Computed values

When C12H11BrO4 (P-1) is calculated with hybrid DFT (HSE06), the calculated band gap is 2.8 eV.

We ran hybrid DFT (HSE06) on Ir3CoSr4O12 (P-1, No. 2) and found that its calculated band gap is 0.7 eV.

When Nd4BI3Cl2 (C2/m) is calculated with r²SCAN+rVV10 (remark: 4f levels left out), the calculated band gap is 0.0 eV.

We ran DFT (r2SCAN) on CuAs2 (P21/c) and found that its calculated band gap is 0.6 eV.